When B2NP (space group Cm) is calculated with GFN1-xTB (tight binding), the computed largest energy gap near the Fermi level is 2.002 eV and the computed HOMO-LUMO gap is 2.002 eV.

When a neutral Si vacancy (site 1 of 2) in HfSi5N8 (space group I-4) (28-atom supercell, referenced to the pure elements) is calculated with DFT (PBE) (remark: doubtful: it includes the strain energy of another functional's geometry), the energy of formation is 7.35 eV.

We ran DFT-LDA on an ordered Cd0.5Zn0.5S(11-20) slab (space group P3m1) (8.0-Å-thick slab) and found that its computed lowest direct bandgap is 1.910 eV.

When AlInNSb (space group R3m) is calculated with PET-OMAD-S (machine-learned potential), the VRH shear modulus G is 23.62 GPa, the modulus of elasticity (Hill average) is 63.74 GPa, the second-order elastic constant C11 is 100.3 GPa, the second-order elastic constant C12 is 59.85 GPa, the second-order elastic constant C13 is 43.16 GPa and the second-order elastic constant C33 is 144.3 GPa.

When an AlGa4PAs4(100) slab (space group Imm2) (6.0-Å-thick slab) is calculated with HSE06@PBE, the computed band gap Eg is 0.92 eV.

When substitutional Sb on the Mo site (site 2 of 4) in Mo4S3Se3Te2 (space group P3m1) (25% Sb-doped) is calculated with DFT-LDA, the computed HOMO-LUMO gap is 0.000 eV.

We ran WC on the (11-20) surface of In2Au3Sb5 (space group R3m) (6.7 Å film) and found that its WF is 4.47 eV.

We ran DFT (PBEsol) on a pseudobrookite-type Ti2MgO5(001) slab (15.2-Å-thick slab) and found that its E_vac − E_CBM is 4.06 eV.

We ran r2SCAN meta-GGA on the (100) surface of MoCo2B4 (space group Immm) (7.6 Å film) and found that its WF is 5.24 eV.

We ran DFT (PBE) on substitutional As on the S site in Pb3S2Se (space group I4/mmm) (1-in-10 replacement) (remark: doubtful: it includes the strain energy of another functional's geometry) and found that its ΔE_sub is 1.65 eV.

When the (001) surface of gamma-SnF2 (space group P41212) (8.2 Å film) is calculated with DFT (PBEsol), the ionisation energy is 5.80 eV.

When a Ti2Ag2SiGe(100) slab (space group Pmn21) (5.7-Å-thick slab) is calculated with DFT-LDA, the DOS within ~0.2 eV of EF is 0.797 states/eV per atom.

When a NbTi2N3(001) slab (space group I4/mmm) (6.4-Å-thick slab) is calculated with DFT (PBEsol), the DOS within ~0.2 eV of EF is 0.350 states/eV per atom.

When Be substituting for Li in NaLiC2 (space group Imm2) (1 in 8) is calculated with DFT (PBE), the total magnetic moment per cell is 1 μ_B and the maximum spin magnetic moment on a single atom is 0.066 μ_B.

We ran PET-OMAD-S (machine-learned potential) on InSc3YN5 (space group Imm2) and found that its bulk elastic modulus is 185 GPa.

We ran r2SCAN+D3(BJ) on a neutral Sb vacancy (next to 2 Se and 4 Te) in ordered Sb2Se0.5Te2.5 (space group P-1) (30-atom supercell, referenced to the pure elements) (remark: doubtful: it includes the strain energy of another functional's geometry) and found that its energy of formation is 1.46 eV.

We ran DFT (PBEsol) on substitutional In on the Ge site (site 1 of 12) in Ge3C (space group Cm) (1-in-36 replacement) (remark: doubtful: it relaxed to a cell whose proportions differ from the given one's by over 8%) and found that its DOS within ~0.4 eV of EF is 0.138 states/eV per atom.

We ran HSEsol on a ScYN2(010) slab (space group C2/m) (8.3-Å-thick slab) and found that its computed lowest direct bandgap is 1.157 eV.

We ran PET-OMat-S (machine-learned potential) on Sn2CuCoNb2 (space group P3m1) and found that its cell volume per atom is 17.2 Å³ per atom.

We ran DFT (PBEsol) on the (110) surface of FeW3 (space group Fm-3m) (4.4 Å film) and found that its mean distance to the closest neighbouring atom is 2.478 Å, its slab thickness d between the centres of the outermost atoms is 2.243 Å and its separation of the closest pair of atoms is 2.457 Å.

We ran DFT (PBEsol) on Ni2AsBi (space group P-6m2) and found that its cell volume per atom is 16.4 Å³ per atom.

When FeMnBi2O6 (space group R3) is calculated with DFT (PBEsol), the lattice parameter a is 5.492 Å, the c-axis length is 13.42 Å, the ρ_calc is 8.880 g/cm^3, the mean distance to the closest neighbouring atom is 2.022 Å and the average bond length from Bi to its 6 closest atoms is 2.403 Å.

When a chalcostibite CuSbS2(010) slab (space group Pnma) (5.7-Å-thick slab) is calculated with DFT (PBE), the surface energy σ is 0.27 J/m^2.

We ran DFT (PBE) on the (110) surface of Sc3InN4 (space group P4/mmm) (9.1 Å film) and found that its E_vac − E_CBM is 2.84 eV.

When a wurtzite GaAs(10-10) slab (space group P63mc) (6.9-Å-thick slab) is calculated with RPBE+D3 (remark: doubtful: it includes the strain energy of another functional's geometry), the surface energy σ is 0.69 J/m^2. As measured, GaAs (F-43m) has a surface energy of 0.76 J/m² ((110) face, fracture surface energy).

When 2H-Si is calculated with DFT (PBE), the lattice parameter a is 3.851 Å, the c-axis length is 6.363 Å, the ρ_calc is 2.283 g/cm^3, the mean distance to the closest neighbouring atom is 2.363 Å and the minimum interatomic distance excluding H atoms is 2.363 Å. In the lab, it shows a = 3.8, c = 6.28 Å (δ-Si, α-La type, decompressed from β-Si). In the lab, Si (Fd-3m) shows a density of 2.3 g/cm³ (298 K, rounded value).

When Ta2YLaO8 (space group C2) is calculated with DFT-LDA, the computed band gap Eg is 3.98 eV.

When CrWVN3 (space group P3m1) is calculated with r2SCAN meta-GGA, the DOS within ~0.4 eV of EF is 0.647 states/eV per atom.

We ran DFT (PBEsol) on a (110) slab of AgLi (around 13 Å in thickness) and found that its WF is 3.53 eV.

When a cubic BaCl2(111) slab (space group Fm-3m) (12.5-Å-thick slab) is calculated with DFT-LDA, the ionisation energy is 7.29 eV.

When a ZnCl2(110) slab (space group I-42d) (8.3-Å-thick slab) is calculated with AM05, the surface energy σ is 0.25 J/m^2.

When Sr4As2O (space group I4/mmm) is calculated with HSE06@PBE, the computed lowest direct bandgap is 2.044 eV.